Crystal  Space group  System  Method  Remark  Result
Mg2In  I4/mmm  -  HSE06  doubtful  electronic density of states near the Fermi level (within about 0.2 eV) 0.308 states/eV per atom
TiRhCoZn  F-43m  at 20 GPa  r2SCAN+rVV10  -  electronic density of states near the Fermi level (within about 0.2 eV) 0.139 states/eV per atom
B2 CoAl  Pm-3m  +1% biaxial strain in the (111) plane  r2SCAN  -  electronic density of states near the Fermi level (within about 0.2 eV) 0.415 states/eV per atom; average electron speed at the Fermi level 3.050 10⁵ m/s; strain-induced change in total energy 3.188 meV atom⁻¹; average in-plane normal stress (+ tensile, − compressive) 4.456 GPa
NiRhTi$_{2}$  P4/mmm  -  LDA  -  electronic density of states near the Fermi level (within about 0.2 eV) 1.201 states/eV per atom; average electron speed at the Fermi level 2.716 10⁵ m/s
YPtAs  P-6m2  -  vdW-DF2  -  electronic density of states near the Fermi level (within about 0.2 eV) 0.429 states/eV per atom; average electron speed at the Fermi level 4.433 10⁵ m/s; intraband plasma frequency ω$_{p}$ (isotropic average) 3.422 eV; unscreened plasma energy in the basal plane 3.223 eV; ħω_p,c 3.790 eV; directionally averaged resistivity–mean free path product 21.76 10⁻¹⁶ Ω m²
In$_{3}$Ti  I4/mmm  -  PBEsol  -  electronic density of states near the Fermi level (within about 0.2 eV) 0.516 states/eV per atom; average electron speed at the Fermi level 4.394 10⁵ m/s; Hill shear modulus 47.38 GPa; modulus of elasticity (Hill average) 119.7 GPa; single-crystal elastic constant C11 136.3 GPa; single-crystal elastic constant C12 77.87 GPa
InAl3N2As2  P3m1  -1% biaxial strain in the (11-20) plane  HSE06  -  electronic density of states near the Fermi level (within about 0.2 eV) 0.042 states/eV per atom
BaPdLiGa  R3m  on the lattice of BaPdCuGa  HSE06  -  electronic density of states near the Fermi level (within about 0.2 eV) 0.681 states/eV per atom; average electron speed at the Fermi level 3.758 10⁵ m/s
cobalt monosilicide  Pnma  -1.2% biaxial strain in the (001) plane  r2SCAN  -  electronic density of states near the Fermi level (within about 0.2 eV) 0.449 states/eV per atom; strain-induced change in total energy 3.722 meV atom⁻¹; average in-plane normal stress (+ tensile, − compressive) -4.613 GPa
TaSi3C4  R3m  -  optB88-vdW  -  electronic density of states near the Fermi level (within about 0.2 eV) 0.332 states/eV per atom
Mo$_{2}$TaN  C2/m  -  rev-vdW-DF2  -  electronic density of states near the Fermi level (within about 0.2 eV) 0.564 states/eV per atom; average electron speed at the Fermi level 4.837 10⁵ m/s
NiFeF$_{6}$  R$\bar{3}$  -  LDA  -  electronic density of states near the Fermi level (within about 0.2 eV) 0.802 states/eV per atom; spin polarization near the Fermi level 96.89 %; largest on-site spin moment 3.398 μ_B
GeSi3C6  Cm  at 5 GPa  HSEsol  -  electronic density of states near the Fermi level (within about 0.2 eV) 0.106 states/eV per atom
NbPt2S3Se3  P3m1  -  LDA  -  electronic density of states near the Fermi level (within about 0.2 eV) 0.292 states/eV per atom
Mg3Cu2Se5  R-3m  -  r2SCAN  -  electronic density of states near the Fermi level (within about 0.2 eV) 0.721 states/eV per atom
Al$_{2}$In$_{3}$N$_{3}$As$_{2}$  R3m  at 1.5 GPa  r2SCAN  -  electronic density of states near the Fermi level (within about 0.2 eV) 0.117 states/eV per atom